First-principles data

When Zn2SeSF2 in P1 is calculated with r2SCAN+D3(BJ), the mean clamped-ion dielectric constant is 3.519 and the n_avg (long-wavelength limit, mean over directions) is 1.876.

We ran PBEsol on Rb₂AuAs in Cmcm (remark: doubtful) and found that its mean clamped-ion dielectric constant is 7.071 and its n_avg (long-wavelength limit, mean over directions) is 2.659.

We ran r2SCAN+D3(BJ) on BaCa₂Ta₂O₈ in R3m and found that its mean clamped-ion dielectric constant is 3.436, its n_avg (long-wavelength limit, mean over directions) is 1.854 and its refractive index difference n_e − n_o is 0.056.

When In₂AlP₂As in Cm is calculated with r2SCAN+D4, the mean clamped-ion dielectric constant is 9.295 and the n_avg (long-wavelength limit, mean over directions) is 3.049.